First-principles data

Formula; Case; Functional; Remark; ΔE from the separated reactants to the product [eV]
Si0.5Ge0.5(100)-(2×1), with one H on each dimer atom; "etch step H(g) → H (on the site's own Si), with the surface's Ge-Si (the named bond) parted (the first reaction of H• near the Si-Ge back bond of (*Ge)2SiH2; once the site has reacted with 1 H2), at a site where one Si atom starts bonded to H at 1.49, H at 1.49, Ge at 2.38, Ge at 2.38 Å, 1.22 nm² cell"; r2SCAN+rVV10; "not checked against measurements; one random arrangement of the alloy"; -1.25